Simulation summary

Within r²SCAN+rVV10, a (113)-oriented surface of Tl₃CdICl₄ (C2/m, monoclinic) is found to have a surface energy per unit area of 0.23 J/m².
The (0001) surface of UN (R-3m) was studied in r²SCAN+rVV10, where its surface energy per unit area equals 2.52 J/m².